Simulation summary

In substituting for Ta (3-fold site) in Ba5Ta4O15 (space group P-3m1) (1 in 4) was studied in DFT-r2SCAN, where its substitution energy E_sub equals 9.36 eV.
Within DFT-PBEsol, an Y substitutional on Zr (Y_Zr) in ferroelectric orthorhombic ZrO2 (1-in-8 replacement) is found to have a substitution energy E_sub of 2.18 eV.
Within SG4, a Cd substitutional on Ga (Cd_Ga) (site 1 of 4) in ordered In0.5Ga0.5S0.125Se0.875 (space group Cm) (1-in-8 replacement) (remark: doubtful: it includes the strain energy of another functional's geometry) is found to have a substitution energy E_sub of 0.87 eV.
A Mg substitutional on Ti (Mg_Ti) in baddeleyite-type TiO2 (space group P2_1/c) (1-in-8 replacement) was studied in r2SCAN+D3(BJ), where its substitution energy E_sub equals 6.38 eV.
Cl substituting for S (site 5 of 6) in W2MoS6 (space group P1) (1 in 24) was studied in MACE-MPA-0 (machine-learned potential) (remark: doubtful: it includes the strain energy of another functional's geometry), where its substitution energy E_sub equals 0.48 eV.
An As substitutional on N (As_N) (site 3 of 5) in Zr3Hf3CN5 (space group Pmm2) (1-in-10 replacement) was studied in SevenNet-l3i5 (machine-learned potential), where its substitution energy E_sub equals 3.65 eV.
Bi substituting for Al in B2 IrAl (space group Pm-3m) (1 in 16) was studied in MACE-MPA-0 (machine-learned potential), where its substitution energy E_sub equals 5.28 eV.
Within DFT-r2SCAN, a Se substitutional on As (Se_As) (site 2 of 2) in Ga2InP2As (space group P3m1) (1-in-6 replacement) (remark: doubtful) is found to have a substitution energy E_sub of 0.61 eV.
Within vdW-DF2, a Mg substitutional on Ag (Mg_Ag) in Al2Ag3Sr (space group P6/mmm) (1-in-18 replacement) is found to have a substitution energy E_sub of 0.04 eV.
Cu substituting for Zn in Zn2SiO5 (space group Cm) (1 in 8) was studied in DFT-PBEsol, where its substitution energy E_sub equals 2.45 eV.
Within DFT-PBEsol, a Br substitutional on S (Br_S) (site 2 of 2) in Cd2MgS3 (space group Immm) (1-in-15 replacement) is found to have a substitution energy E_sub of 0.06 eV.
Within PET-OMat-S (machine-learned potential), a Ge substitutional on P (Ge_P) in GaBaP2O8 (space group P-3) (1-in-6 replacement) is found to have a substitution energy E_sub of 5.26 eV.
Within PET-MAD-S 1.6 (machine-learned potential), an As substitutional on Sb (As_Sb) in enargite-type Cu3SbS4 (1-in-4 replacement) is found to have a substitution energy E_sub of 0.22 eV.
A Pd substitutional on Nb (Pd_Nb) in 2H-NbS2 (space group P6_3/mmc) (1-in-8 replacement) was studied in SCAN+rVV10 (remark: doubtful: it includes the strain energy of another functional's geometry), where its substitution energy E_sub equals 3.05 eV.
Within DFT-HSE06, a Mg substitutional on Zn (Mg_Zn) in V2ZnO6 (space group C2) (1-in-4 replacement) (remark: doubtful: it includes the strain energy of another functional's geometry) is found to have a substitution energy E_sub of -2.79 eV.
A Si substitutional on O (Si_O) (next to 2 Mg and 2 Ti) in karrooite (Ti2MgO5) (1-in-30 replacement) was studied in DFT-r2SCAN, where its substitution energy E_sub equals 10.83 eV.